Computed values

According to RPBE on rescaled r2SCAN geometries, interstitial S in AuAl2 (Fm-3m) (most stable site, S takes a site of Au and pushes that atom out, S next to 4 Al, host Au displaced off the lattice sites, S taken from H2S with release of H2) (remark: not checked against measurements; the lowest interstitial has a host atom off its site, which may take a high barrier to reach; in the undisturbed crystal it would dissolve less, bind to vacancies more strongly and perhaps move faster) has an E_sol (no ZPE) of 2.16 eV and a heat of solution with the ZPE correction calculated in r2SCAN of 2.06 eV.
According to r2SCAN+rVV10 on rescaled r2SCAN geometries, an interstitial phosphorus atom (P_{i}) in Si2W (I4/mmm, No. 139) (lowest-energy site, P coordinated by 4 Si and 3 W, host Si atoms pushed off their lattice sites, referenced to P2 gas) (remark: not checked against measurements) has an E_sol (no ZPE) of 5.52 eV and a heat of solution with the ZPE correction calculated in r2SCAN of 5.58 eV.